Computed values

ordered WVS3.5Se0.5 (P3m1, trigonal), neutral antisite vanadium on the W sublattice (site 2 of 2), 36-atom simulation cell, with respect to the elemental phases by HSE06+D3(BJ) (remark: doubtful: it includes the strain energy of another functional's geometry) => formation energy E_f 0.03 eV
CrCo3 (P63/mmc), neutral H interstitial, 24-atom cell, Co-rich by MACE-MPA-0 (machine-learned potential) => formation energy E_f -0.14 eV
Pt4HfS4Se6 (C2/m, monoclinic), neutral Se vacancy defect (Vac_{Se}) (site 1 of 3), 30-atom simulation cell, with respect to the elemental phases by rVV10 => formation energy E_f 1.91 eV
ordered Mg0.5Cd0.5Se0.75Te0.25 (R3m, rhombohedral), neutral Cu interstitial (Cu_{i}), 32-atom simulation cell, with respect to the elemental phases by r2SCAN+D3(BJ)-ATM (remark: doubtful: it includes the strain energy of another functional's geometry) => formation energy E_f 2.08 eV
In3AlNP3 (R3m), neutral P vacancy (site 2 of 6), 48-atom cell, from the pure elements by r2SCAN+D3(BJ)-ATM => formation energy E_f 4.06 eV
ZnHg2Cd3S6 (P3m1, trigonal), neutral Hg vacancy defect (Vac_{Hg}) (site 2 of 2), 48-atom simulation cell, with respect to the elemental phases by AM05 (remark: doubtful: it includes the strain energy of another functional's geometry) => formation energy E_f 2.43 eV
Ti2Hf5C7 (C2/m, monoclinic), neutral Hf vacancy defect (Vac_{Hf}) (site 1 of 3), 42-atom simulation cell, with respect to the elemental phases by PET-OMat-S (machine-learned potential) => formation energy E_f 8.98 eV
Mg2CaAsSb (P3m1, trigonal), neutral Mg vacancy defect (Vac_{Mg}) (7-fold site), 45-atom simulation cell, with respect to the elemental phases by TM (remark: doubtful: it includes the strain energy of another functional's geometry) => formation energy E_f 2.55 eV
MoW4Nb3 (P4/mmm, tetragonal), neutral antisite W on the Nb sublattice (W_{Nb}) (site 1 of 2), 32-atom simulation cell, with respect to the elemental phases by r²SCAN => formation energy E_f -0.07 eV
AuSn3Sb2 (I4/mmm), neutral Au vacancy, 30-atom cell, from the pure elements by BEEF-vdW (remark: doubtful: it includes the strain energy of another functional's geometry) => formation energy E_f 0.55 eV
Pd3Ca2Si (R-3m, rhombohedral), neutral Pd vacancy defect (Vac_{Pd}), 24-atom simulation cell, with respect to the elemental phases by HSE06 (remark: doubtful: it includes the strain energy of another functional's geometry) => formation energy E_f 2.16 eV
lead selenide (PbSe) (P-3m1, trigonal), neutral Se vacancy defect (Vac_{Se}), lead-rich, 36 atoms/cell by rSCAN (remark: doubtful: the cells may differ in a second way, such as a distortion that only some of them made, so their differences needn't come from the stated change) => formation energy E_f 0.80 eV
AlGa6PAs6 (R3m, rhombohedral), neutral Ga vacancy defect (Vac_{Ga}) (site 3 of 6), 42-atom simulation cell, with respect to the elemental phases by r²SCAN (remark: doubtful) => formation energy E_f 3.83 eV
Ga6InP2As5 (Imm2, orthorhombic), neutral antisite P on the As sublattice (P_{As}) (site 1 of 5), 28-atom simulation cell, with respect to the elemental phases by r2SCAN+D4 => formation energy E_f -0.10 eV
Ti4C2PSe (P-6m2), neutral Ti vacancy (site 1 of 2), 32-atom cell, from the pure elements by GGA-PBEsol => formation energy E_f 4.81 eV
Y3RhAl3Sn2 (P31m), neutral Y interstitial, 27-atom cell, from the pure elements by optB88-vdW (remark: doubtful: it includes the strain energy of another functional's geometry) => formation energy E_f 3.38 eV